According to r2SCAN ΔSCF on r2SCAN+rVV10 geometries, a C atom (in a molecule with no bond to the surface; bonded to 3 H and C) of intact adsorbed acetic acid on Si(100)-(2×1), with one OH and one H on each dimer, and every OH on the same side of the row (coverage 0.85 per nm²) (remark: not checked against measurements; at best metastable, as a reacted form is lower) has a core-level C 1s binding-energy shift (relative to C bonded to 3 H and C in gaseous AcOH) of -1.38 eV, an initial-state part of the C 1s shift (relative to C bonded to 3 H and C in gaseous AcOH) of 0.00 eV and a final-state (screening) part of the C 1s shift (relative to C bonded to 3 H and C in gaseous AcOH) of -1.38 eV.

At the RPBE ΔSCF on r2SCAN+rVV10 geometries level, a C atom (bonded to 3 H and C) of intact adsorbed MeCHO on Mo(110), with half a layer of O in threefold hollows (2×1) (coverage 0.89 per nm²) (remark: not checked against measurements) shows a core-level C 1s binding-energy shift (relative to C bonded to 3 H and C in gaseous MeCHO, after adding the adsorbate-free surface's work function) of -2.22 eV.

At the RPBE ΔSCF on r2SCAN+rVV10 geometries level, a C atom (in C2H5N; bonded to 2 H and N, and to Ru of the surface) of the adsorbed product of the step NMe2* → MeN=CH2* + H* (earlier: NMe2 is adsorbed alone) on clean Ru(0001) (θ = 0.99 nm⁻²) (remark: not checked against measurements; the product may have lower forms) shows a core-level C 1s binding-energy shift (relative to C bonded to 3 H and N in gaseous HNMe2, after adding the adsorbate-free surface's work function) of -2.61 eV.

At the r2SCAN ΔSCF on r2SCAN+rVV10 geometries level, a C atom (in a molecule with no bond to the surface; bonded to O and Mo; one of 6 alike) of intact adsorbed Mo(CO)6 on amorphous SiO<sub>2</sub> with 4.1 OH groups/nm² (θ = 0.69 nm⁻²) (remark: not checked against measurements; one small patch, and a learned potential made the glass; the surface is metastable, as it has a lower form) shows a core-level C 1s binding-energy shift (relative to C bonded to O and Mo in gaseous hexacarbonylmolybdenum) of -0.60 eV, an initial-state part of the C 1s shift (relative to C bonded to O and Mo in gaseous hexacarbonylmolybdenum) of 0.04 eV and a final-state (screening) part of the C 1s shift (relative to C bonded to O and Mo in gaseous hexacarbonylmolybdenum) of -0.64 eV.

At the PBEsol ΔSCF on r2SCAN+rVV10 geometries level, a C atom (bonded to H and 2 C, and to Ir of the surface; C-C 1.43 to 1.48 Å, C-surface Ir 2.28 Å) of intact adsorbed CpH on clean Ir(111) (θ = 0.98 nm⁻²) (remark: not checked against measurements) shows a core-level C 1s binding-energy shift (relative to C bonded to H and 2 C in gaseous CpH, 1.35 and 1.46 Å from its heavy neighbours, after adding the adsorbate-free surface's work function) of -0.50 eV.

At the r2SCAN ΔSCF level, a N substitutional (N<sub>C</sub>) in cubic diamond (carbon) (charge +1, atom: C with 3 C at 1.54 Å and 1 N at 1.56 Å, 1.6 Å from the defect) (remark: such values missed their lab check) shows a core-level C 1s binding-energy shift (relative to the perfect crystal) of 2.18 eV, an initial-state part of the C 1s shift (relative to the perfect crystal) of 2.23 eV and a final-state (screening) part of the C 1s shift (relative to the perfect crystal) of -0.05 eV.

At the HSE06 ΔSCF on r2SCAN+rVV10 geometries level, a C atom (bonded to 4 C) of intact adsorbed tBuCOOH on amorphous Al<sub>2</sub>O<sub>3</sub> with 7.2 OH groups/nm² (θ = 0.90 nm⁻²) (remark: not checked against measurements; one small patch, and a learned potential made the glass; the surface is metastable, as it has a lower form) shows a core-level C 1s binding-energy shift (relative to C bonded to 4 C in gaseous tBuCOOH) of 0.03 eV.

According to PBEsol ΔSCF on r2SCAN+rVV10 geometries, a C atom (bonded to H and 2 C, and to Ru of the surface) of intact adsorbed NiCp2 on pristine RuAl(110) (θ = 1.00 nm⁻²) (remark: not checked against measurements; partly dissociated, with a bond stretched by over 18%) has a core-level C 1s binding-energy shift (relative to C bonded to 4 H in gaseous CH4, after adding the adsorbate-free surface's work function) of -1.96 eV.

According to r2SCAN ΔSCF on r2SCAN+rVV10 geometries, a C atom (bonded to H, N and C; one of 2 alike) of intact adsorbed pyridine on hydroxylated monoclinic HfO<sub>2</sub>(-111) surface (2.3 terminal OH/nm², 2.3 bridging OH/nm²) (θ = 0.76 nm⁻²) (remark: not checked against measurements) has a core-level C 1s binding-energy shift (relative to C bonded to H, N and C in gaseous pyridine) of 0.02 eV, an initial-state part of the C 1s shift (relative to C bonded to H, N and C in gaseous pyridine) of 1.22 eV and a final-state (screening) part of the C 1s shift (relative to C bonded to H, N and C in gaseous pyridine) of -1.20 eV.

According to PBEsol ΔSCF on r2SCAN+rVV10 geometries, a C atom (in CH3O2S; bonded to 3 H and S) of reacted MeSO3H (split into CH3O2S (on Ti) and OH (on Ti)) on pristine TiN(100) (θ = 0.86 nm⁻²) (remark: not checked against measurements; other products may be lower; the hole is probably overscreened in this small cell) has a core-level C 1s binding-energy shift (relative to C bonded to 3 H and S in gaseous MeSO3H, after adding the adsorbate-free surface's work function) of -3.30 eV.

According to r2SCAN ΔSCF on r2SCAN+rVV10 geometries, a C atom (bonded to 3 H and N; one of 8 alike) of intact adsorbed Ti(NMe2)4 on bare CoSi2(111), ending in a Si-Co-Si trilayer (coverage 0.91 per nm²) (remark: not checked against measurements) has a core-level C 1s binding-energy shift (relative to C bonded to 3 H and N in gaseous Ti(NMe2)4, after adding the adsorbate-free surface's work function) of -0.11 eV, an initial-state part of the C 1s shift (relative to C bonded to 3 H and N in gaseous Ti(NMe2)4, after adding the adsorbate-free surface's work function) of 1.96 eV and a final-state (screening) part of the C 1s shift (relative to C bonded to 3 H and N in gaseous Ti(NMe2)4, after adding the adsorbate-free surface's work function) of -2.07 eV.

According to PBEsol ΔSCF on r2SCAN+rVV10 geometries, a C atom (in C3H12HfN3; bonded to 2 H, N and C) of the adsorbed product of the step N-Hf(NH2)(NEtMe)2* + NH3 → N-Hf(NH2)2(NEtMe)* + HNEtMe (earlier: Hf(NEtMe)4 binds at N-H and loses NEtMe as HNEtMe, then NH3 replaces the grafted group's NEtMe with NH2, releasing HNEtMe) on (0001) face of beta-Si<sub>3</sub>N<sub>4</sub> bearing 6.0 NH<sub>2</sub> and 6.0 NH species per square nanometre (θ = 0.67 nm⁻²) (remark: not checked against measurements; the product may have lower forms) has a core-level C 1s binding-energy shift (relative to C bonded to 2 H, N and C in gaseous Hf(NEtMe)4) of -1.34 eV.

At the PBEsol ΔSCF on r2SCAN+rVV10 geometries level, a C atom (bonded to H, 2 C and Mg, and to Rh of the surface) of intact adsorbed MgCp2 on clean Rh(111) (θ = 1.01 nm⁻²) (remark: not checked against measurements; partly dissociated, with a bond stretched by over 18%; at best metastable, as a reacted form is lower) shows a core-level C 1s binding-energy shift (relative to C bonded to H, 2 C and Mg in gaseous MgCp2, after adding the adsorbate-free surface's work function) of -0.69 eV.

According to RPBE ΔSCF on r2SCAN+rVV10 geometries, a C atom (bonded to 2 H, C and Ru, and to 2 W of the surface) of intact adsorbed (2,4-dimethylpentadienyl)(ethylcyclopentadienyl)ruthenium on clean W(110) (θ = 0.88 nm⁻²) (remark: not checked against measurements; partly dissociated, with a bond stretched by over 18%) has a core-level C 1s binding-energy shift (relative to C bonded to 2 H, C and Ru in gaseous Ru(EtCp)(dmpd), after adding the adsorbate-free surface's work function) of 0.32 eV.

At the HSE06 ΔSCF on r2SCAN geometries level, the N-P pair (N<sub>C</sub>–P<sub>Si</sub>) in 4H-silicon carbide (4H polytype, charge 0, on the C site with 4 Si at 1.88 to 1.90 Å and the Si site with 4 C at 1.88 to 1.89 Å, atom: C with 1 P at 1.81 Å and 3 Si at 1.88 to 1.91 Å, 1.8 Å from the defect) (remark: such values missed their lab check) shows a core-level C 1s binding-energy shift (relative to the same site in the perfect crystal) of 0.56 eV and a core-level C 1s binding-energy shift (relative to the mean over C's sites in the perfect crystal) of 0.53 eV.

At the r2SCAN ΔSCF on r2SCAN+rVV10 geometries level, a C atom (bonded to 3 H and C; C-C 1.51 Å) of intact adsorbed AlMe2(OiPr) on bare a-InGaZnO<sub>4</sub> surface (θ = 0.86 nm⁻²) (remark: not checked against measurements; one small patch, and a learned potential made the glass) shows a core-level C 1s binding-energy shift (relative to C bonded to 3 H and C in gaseous AlMe2(OiPr)) of 0.16 eV, an initial-state part of the C 1s shift (relative to C bonded to 3 H and C in gaseous AlMe2(OiPr)) of 1.42 eV and a final-state (screening) part of the C 1s shift (relative to C bonded to 3 H and C in gaseous AlMe2(OiPr)) of -1.26 eV.